harmonic transition-state theory on rev-vdW-DF2 predicts that CH3C(O)CHCHCHC* + O* → CH3C(O)CHCCHC* + OH* on Ru(0001) (remark: this method missed its lab check on barriers) has a common logarithm of the rate constant of the forward reaction in s⁻¹ per site, at 200 °C and unit coverages of -1.9, a common logarithm of the rate constant of the forward reaction in s⁻¹ per site, at 300 °C and unit coverages of 0.8, a common logarithm of the rate constant of the forward reaction in s⁻¹ per site, at 400 °C and unit coverages of 2.7 and a log10 of the reverse reaction rate per site in s⁻¹ at unit coverages and 300 °C of 3.8.

harmonic transition-state theory on optB88-vdW//rev-vdW-DF2 gives the reaction AlH(N(CH3)2)2* → AlH(N(CH3)2)* + N(CH3)2* on Al/Co-terminated CoAl(110) (remark: the same calculation in rev-vdW-DF2 missed its lab check on barriers) a log10 of the forward rate coefficient in s⁻¹ at 200 °C of 6.4, a log10 of the forward rate coefficient in s⁻¹ at 300 °C of 7.7, a log10 of the forward rate coefficient in s⁻¹ at 400 °C of 8.6, a log10 of the reverse reaction rate per site in s⁻¹ at unit coverages and 300 °C of 9.1 and a log10 of the reactive sticking coefficient at 300 °C of 0.0.

harmonic transition-state theory on optB88-vdW//rev-vdW-DF2 gives MoO2Cl2(a) → MoO2Cl(a) + Cl(a) on the Mo(110) surface with a preadsorbed hydrogen density of 10.7 atoms/nm² (surface cell area 1.12 nm²) (remark: the same calculation in rev-vdW-DF2 missed its lab check on clean surfaces' barriers; the layer rearranges into a higher form than its reference, and a lower one may exist; it may split as it lands; may be too fast, as any rise to the separated fragments isn't counted) a log10 of the forward rate coefficient in s⁻¹ at 200 °C of 8.5, a log10 of the forward rate coefficient in s⁻¹ at 300 °C of 9.2 and a log10 of the forward rate coefficient in s⁻¹ at 400 °C of 9.8.

harmonic transition-state theory on rev-vdW-DF2 gives the reaction Ni(iPr-amd)* → Ni* + iPr-amd* on Si-terminated NiSi2(111) (iPr-amd: N,N'-diisopropylacetamidinate) (remark: this method missed its lab check on barriers; the surface itself rearranges; the barrier may be too low, as DFT didn't follow the whole path) a log10 of the forward rate coefficient in s⁻¹ at 200 °C of -2.7, a log10 of the forward rate coefficient in s⁻¹ at 300 °C of 0.1, a log10 of the forward rate coefficient in s⁻¹ at 400 °C of 2.1 and a log10 of the reverse reaction rate per site in s⁻¹ at unit coverages and 300 °C of 4.6.

harmonic transition-state theory on optB88-vdW//rev-vdW-DF2 gives the reaction Ti(C6H6)* → Ti(cyclo[CCHCHCHCHCH])* + H* on Si-terminated C49-TiSi2(021) (axes a < c < b) (remark: the same calculation in rev-vdW-DF2 missed its lab check on barriers) a log10 of the forward rate coefficient in s⁻¹ at 200 °C of -7.8, a log10 of the forward rate coefficient in s⁻¹ at 300 °C of -4.2, a log10 of the forward rate coefficient in s⁻¹ at 400 °C of -1.7 and a log10 of the reverse reaction rate per site in s⁻¹ at unit coverages and 300 °C of -0.9.

harmonic transition-state theory on RPBE//rev-vdW-DF2 predicts that the H-transfer step from adsorbed SiH2F to the Ir(211) surface, SiH2F* → SiHF* + H* (remark: a pose with a barely broken bond is lower; the saddle is mainly another motion than the bond's breaking) has a log10 of the forward rate coefficient in s⁻¹ at 200 °C of 12.1, a log10 of the forward rate coefficient in s⁻¹ at 300 °C of 12.2 and a log10 of the forward rate coefficient in s⁻¹ at 400 °C of 12.4.

harmonic transition-state theory on rev-vdW-DF2 predicts that the reaction Al(N(CH3)2)2* → Al(N(CH3)2)* + N(CH3)2* on Al-terminated θ-CuAl2(001) (remark: this method missed its lab check on barriers; the surface itself rearranges) has a log10 of the forward rate coefficient in s⁻¹ at 200 °C of 5.5, a log10 of the forward rate coefficient in s⁻¹ at 300 °C of 6.9, a log10 of the forward rate coefficient in s⁻¹ at 400 °C of 7.8 and a log10 of the reverse reaction rate per site in s⁻¹ at unit coverages and 300 °C of 8.6.

harmonic transition-state theory on rev-vdW-DF2 predicts that the reaction C2H6* → 2 CH3* on Al-terminated γ-TiAl(110) (remark: this method missed its lab check on barriers) has a log10 of the forward rate coefficient in s⁻¹ at 200 °C of -16.9, a log10 of the forward rate coefficient in s⁻¹ at 300 °C of -11.9, a log10 of the forward rate coefficient in s⁻¹ at 400 °C of -8.3, a log10 of the reverse reaction rate per site in s⁻¹ at unit coverages and 300 °C of -7.4 and a log10 of the reactive sticking coefficient at 300 °C of -24.2.

harmonic transition-state theory on rev-vdW-DF2 predicts that the reaction Rh(MeCp)* + O* → Rh(cyclo[C(CH2)CHCHCHCH])* + OH* on Rh(211) (remark: this method missed its lab check on barriers) has a common logarithm of the rate constant of the forward reaction in s⁻¹ per site, at 200 °C and unit coverages of -0.3, a common logarithm of the rate constant of the forward reaction in s⁻¹ per site, at 300 °C and unit coverages of 2.0, a common logarithm of the rate constant of the forward reaction in s⁻¹ per site, at 400 °C and unit coverages of 3.6 and a log10 of the reverse reaction rate per site in s⁻¹ at unit coverages and 300 °C of -1.8.

harmonic transition-state theory on optB88-vdW//rev-vdW-DF2 predicts that the reaction CNH* → NH* + C* on Sc/Si-terminated ScSi(010) (axes c < a < b) (remark: the same calculation in rev-vdW-DF2 missed its lab check on barriers; the program warned about an electronic state) has a log10 of the forward rate coefficient in s⁻¹ at 200 °C of 2.1, a log10 of the forward rate coefficient in s⁻¹ at 300 °C of 4.0, a log10 of the forward rate coefficient in s⁻¹ at 400 °C of 5.4 and a log10 of the reverse reaction rate per site in s⁻¹ at unit coverages and 300 °C of 7.3.

harmonic transition-state theory on r2SCAN+rVV10//rev-vdW-DF2 gives CCO* → CO* + C* on Co(0001) (remark: the same calculation in rev-vdW-DF2 missed its lab check on barriers) a log10 of the forward rate coefficient in s⁻¹ at 200 °C of 1.9, a log10 of the forward rate coefficient in s⁻¹ at 300 °C of 3.8, a log10 of the forward rate coefficient in s⁻¹ at 400 °C of 5.1 and a log10 of the reverse reaction rate per site in s⁻¹ at unit coverages and 300 °C of 7.0.

harmonic transition-state theory on rev-vdW-DF2 predicts that the reaction Al(CH3CH(CH2)CH3)2(iPr-amd)* → Al(CH3CH(CH2)CH3)2* + iPr-amd* on Al/Ni-terminated NiAl(110) (iPr-amd: N,N'-diisopropylacetamidinate) (remark: this method missed its lab check on barriers; a much lower path may exist; only an estimate, as no saddle converged) has a log10 of the forward rate coefficient in s⁻¹ at 200 °C of -4.4, a log10 of the forward rate coefficient in s⁻¹ at 300 °C of -1.7, a log10 of the forward rate coefficient in s⁻¹ at 400 °C of 0.2, a log10 of the reverse reaction rate per site in s⁻¹ at unit coverages and 300 °C of -4.7 and a log10 of the reactive sticking coefficient at 300 °C of -11.3.

harmonic transition-state theory on r2SCAN+rVV10//rev-vdW-DF2 gives CH3NH* → CH3N* + H* on the Si-terminated Mo5Si3(110) surface (remark: the same calculation in rev-vdW-DF2 missed its lab check on barriers) a log10 of the forward rate coefficient in s⁻¹ at 200 °C of 1.0, a log10 of the forward rate coefficient in s⁻¹ at 300 °C of 3.2, a log10 of the forward rate coefficient in s⁻¹ at 400 °C of 4.7 and a log10 of the reverse reaction rate per site in s⁻¹ at unit coverages and 300 °C of -1.2.

harmonic transition-state theory on optB88-vdW//rev-vdW-DF2 predicts that the decomposition of adsorbed HCN to adsorbed CN and adsorbed H on the silicon-terminated (10-11) face of hexagonal MoSi2 (remark: the same calculation in rev-vdW-DF2 missed its lab check on barriers; the surface itself rearranges; no saddle, as the path falls straight to the products) has a log10 of the forward rate coefficient in s⁻¹ at 200 °C of 1.9, a log10 of the forward rate coefficient in s⁻¹ at 300 °C of 4.2, a log10 of the forward rate coefficient in s⁻¹ at 400 °C of 5.8, a log10 of the reverse reaction rate per site in s⁻¹ at unit coverages and 300 °C of 5.1 and a log10 of the reactive sticking coefficient at 300 °C of 0.0.

harmonic transition-state theory on rev-vdW-DF2 predicts that O loss from CuO(acac)* to give Cu(acac)* and O* on Cu(111) (acac: acetylacetonate) (remark: this method missed its lab check on barriers; the saddle has no imaginary mode on a rigid slab) has a log10 of the forward rate coefficient in s⁻¹ at 200 °C of 8.2, a log10 of the forward rate coefficient in s⁻¹ at 300 °C of 9.1, a log10 of the forward rate coefficient in s⁻¹ at 400 °C of 9.7 and a log10 of the reverse reaction rate per site in s⁻¹ at unit coverages and 300 °C of 10.5.

harmonic transition-state theory on RPBE//rev-vdW-DF2 predicts that the reaction H2* + F* → HF* + H* on Al-terminated Al3Ti(110) (remark: the saddle has no imaginary mode on a rigid slab; DFT didn't follow the whole path) has a common logarithm of the rate constant of the forward reaction in s⁻¹ per site, at 200 °C and unit coverages of -4.8, a common logarithm of the rate constant of the forward reaction in s⁻¹ per site, at 300 °C and unit coverages of -2.4, a common logarithm of the rate constant of the forward reaction in s⁻¹ per site, at 400 °C and unit coverages of -0.7 and a log10 of the reverse reaction rate per site in s⁻¹ at unit coverages and 300 °C of 9.3.